CdSb-type zinc monoarsenide (-2.4% uniaxial strain along [010], other dimensions held) was studied in PBEsol, where its strain energy per atom equals 4.966 meV atom⁻¹ and its uniaxial stress σ (positive in tension) equals -3.550 GPa.
Within PET-OMAD-S (machine-learned potential), orthorhombic Ir5Re (space group Cmmm) (-1.5% biaxial strain in the (001) plane) is found to have a strain energy per atom of 14.28 meV atom⁻¹ and a mean biaxial stress (tension positive) of -11.22 GPa.
Within r2SCAN, Ca4Bi2O (space group I4/mmm) (+4.5% shear strain between [100] and [001]) is found to have a strain energy per atom of 4.748 meV atom⁻¹ and a shearing stress (τ) of 1.274 GPa.
MnGa2S4 (space group I-4) (-3% biaxial strain in the (001) plane) was studied in SevenNet-0 (machine-learned potential), where its strain energy per atom equals 5.859 meV atom⁻¹ and its mean biaxial stress (tension positive) equals -1.426 GPa.
Within r2SCAN+SOC, beta-lead(IV) oxide (+1.5% biaxial strain in the (110) plane, other dimensions held) is found to have a strain energy per atom of 7.750 meV atom⁻¹ and a mean biaxial stress (tension positive) of 5.642 GPa.
Within PET-MAD-S 1.6 (machine-learned potential), rhombohedral AgLuSSe (space group R-3m) (+3% biaxial strain in the (11-20) plane, other dimensions held) is found to have a strain energy per atom of 17.41 meV atom⁻¹ and a mean biaxial stress (tension positive) of 3.887 GPa.
orthorhombic Li3ClI2 (space group Imm2) (+1.5% biaxial strain in the (001) plane) was studied in PET-OMat-S+D3(BJ) (machine-learned potential), where its strain energy per atom equals 0.426 meV atom⁻¹ and its mean biaxial stress (tension positive) equals 0.167 GPa.
Within r2SCAN, rhombohedral TiSiC2 (space group R3m) (+0.5% uniaxial strain along [0001]) is found to have a strain energy per atom of 0.303 meV atom⁻¹ and a uniaxial stress σ (positive in tension) of 1.744 GPa.
monoclinic PtS2Cl2 (space group C2/m) (+2.4% uniaxial strain along [010], other dimensions held) was studied in rVV10, where its strain energy per atom equals 4.475 meV atom⁻¹ and its uniaxial stress σ (positive in tension) equals 2.739 GPa.
Within LDA, monoclinic Hg2Zn3CdS5Se (space group Cm) (+2.4% biaxial strain in the (001) plane) is found to have a strain energy per atom of 9.305 meV atom⁻¹ and a mean biaxial stress (tension positive) of 2.809 GPa.
Within GFN1-xTB (tight binding), wurtzite aluminum arsenide (+2.4% uniaxial strain along [0001]) is found to have a strain energy per atom of 4.437 meV atom⁻¹ and a uniaxial stress σ (positive in tension) of 2.741 GPa.
MoSi2-type Ti2Pd (space group I4/mmm) (-1.5% uniaxial strain along [100]) was studied in PET-OMAD-S (machine-learned potential), where its strain energy per atom equals 0.824 meV atom⁻¹ and its uniaxial stress σ (positive in tension) equals -1.059 GPa.
rhombohedral TeSe2 (space group R-3m) (+1% biaxial strain in the (0001) plane) was studied in CHGNet 0.3.0+D3(BJ) (machine-learned potential) (remark: doubtful: it relaxed to a cell whose proportions differ from the given one's by over 8%), where its strain energy per atom equals 0.504 meV atom⁻¹ and its mean biaxial stress (tension positive) equals 0.270 GPa.
cubic PtZrGe (space group F-43m) (-4.5% biaxial strain in the (001) plane) was studied in r2SCAN-L, where its strain energy per atom equals 47.73 meV atom⁻¹ and its mean biaxial stress (tension positive) equals -8.804 GPa.
Within PBEsol, tetragonal In4AsPBi2 (space group I-4) (+1.5% biaxial strain in the (001) plane) is found to have a strain energy per atom of 2.497 meV atom⁻¹ and a mean biaxial stress (tension positive) of 0.825 GPa.
cubic PdSrF6 (space group Fm-3m) (+3% biaxial strain in the (001) plane, other dimensions held) was studied in mBEEF, where its strain energy per atom equals 12.49 meV atom⁻¹ and its mean biaxial stress (tension positive) equals 3.312 GPa.
2H-ScCuO2 (space group P63/mmc) (-1% uniaxial strain along [1-100]) was studied in rigid-ion Morse (force field), where its strain energy per atom equals 0.797 meV atom⁻¹ and its uniaxial stress σ (positive in tension) equals -2.004 GPa.
orthorhombic ordered Mg0.75Zn0.25O (space group Pmmm) (-2% uniaxial strain along [010]) was studied in PET-OMAD-S+D3(BJ) (machine-learned potential), where its strain energy per atom equals 3.182 meV atom⁻¹ and its uniaxial stress σ (positive in tension) equals -5.669 GPa.
Within rVV10, trigonal ordered GaTe0.25S0.75 (space group P3m1) (-2.25% biaxial strain in the (0001) plane) is found to have a strain energy per atom of 8.908 meV atom⁻¹ and a mean biaxial stress (tension positive) of -2.681 GPa.
Within PET-MAD-S 1.6 (machine-learned potential), tetragonal ordered Sn0.1Ge0.3Si0.6 (space group I-4m2) (-3% uniaxial strain along [110], other dimensions held) is found to have a strain energy per atom of 7.502 meV atom⁻¹ and a uniaxial stress σ (positive in tension) of -3.677 GPa.
Within rigid-ion Morse (force field), ilmenite-type magnesium metagermanate (+0.5% uniaxial strain along [0001]) is found to have a strain energy per atom of 0.211 meV atom⁻¹ and a uniaxial stress σ (positive in tension) of 1.357 GPa.
Within r2SCAN+D3(BJ), rhombohedral Sn2RbCsO3 (space group R-3m) (-0.8% biaxial strain in the (10-10) plane) is found to have a strain energy per atom of 0.613 meV atom⁻¹ and a mean biaxial stress (tension positive) of -0.510 GPa.
Within BLYP+D3, tetragonal Cs2PoI6 (space group I4/m) (+3% biaxial strain in the (001) plane) (remark: doubtful) is found to have a strain energy per atom of 6.060 meV atom⁻¹ and a mean biaxial stress (tension positive) of 0.589 GPa.
Within r2SCAN+rVV10+SOC, monoclinic silver(I) carbonate (space group P2_1/m) (+1.5% shear strain between [001] and [010]) is found to have a strain energy per atom of 0.238 meV atom⁻¹ and a shearing stress (τ) of 0.423 GPa.
Within AM05, tetragonal PdPt3 (space group I4/mmm) (+3% biaxial strain in the (001) plane) (remark: doubtful) is found to have a strain energy per atom of 14.63 meV atom⁻¹.
rhombohedral ordered In0.75Ga0.25Se (space group R3m) (+1.6% uniaxial strain along [11-20], other dimensions held) was studied in MACE-MPA-0+D3(BJ) (machine-learned potential), where its strain energy per atom equals 1.570 meV atom⁻¹ and its uniaxial stress σ (positive in tension) equals 1.067 GPa.
Within non-SCC DFTB (tight binding), w-boron nitride (+3.38% shear strain between [1-100] and [11-20]) is found to have a strain energy per atom of 7.031 meV atom⁻¹ and a shearing stress (τ) of 10.45 GPa.
orthorhombic Zn3HgSeTe3 (space group Pmm2) (+2.25% shear strain between [100] and [010]) was studied in SevenNet-l3i5 (machine-learned potential), where its strain energy per atom equals 0.484 meV atom⁻¹ and its shearing stress (τ) equals 0.231 GPa.
Within MS1, tetragonal ordered Mg0.5Zn0.5S (space group I-42d) (+2% uniaxial strain along [110]) is found to have a strain energy per atom of 1.790 meV atom⁻¹ and a uniaxial stress σ (positive in tension) of 1.467 GPa.
Within MS-PBEl, rhombohedral ordered CaS0.5Se0.5 (space group R-3m) (-0.75% uniaxial strain along [0001]) is found to have a strain energy per atom of 0.343 meV atom⁻¹ and a uniaxial stress σ (positive in tension) of -0.591 GPa.
tetragonal Zn3S2Te (space group I-4m2) (+3.6% biaxial strain in the (001) plane, other dimensions held) was studied in LDA, where its strain energy per atom equals 25.17 meV atom⁻¹ and its mean biaxial stress (tension positive) equals 5.058 GPa.
WMnFeAl (space group F-43m) (+2% biaxial strain in the (001) plane, other dimensions held) was studied in SevenNet-0 (machine-learned potential), where its strain energy per atom equals 15.43 meV atom⁻¹ and its mean biaxial stress (tension positive) equals 9.298 GPa.